Simulation summary

monoclinic CuIrTe4 [C2/m] by r2SCAN+rVV10 → electrons per atom (filled shells, Te 5p) 4.1, band centre from the Fermi level (filled shells, Te 5p) -3.56 eV